{"compound": "As2FeAlO6", "space_group": "C2/m", "method": "DFT (PBEsol)", "mean distance from the As site to its first shell of neighbours [Å]": 1.796}
{"compound": "monoclinic HfSn2GeAs4", "space_group": "Cm", "method": "DFT (PBE)", "mean distance from the As site to its first shell of neighbours [Å]": 2.620}
{"compound": "monoclinic AlB4N3As2", "space_group": "Cm", "method": "r2SCAN+D3(BJ)", "mean distance from the As site to its first shell of neighbours [Å]": 1.933}
{"compound": "AlBAs2", "space_group": "Cm", "method": "DFT (PBEsol)", "mean distance from the As site to its first shell of neighbours [Å]": 2.173}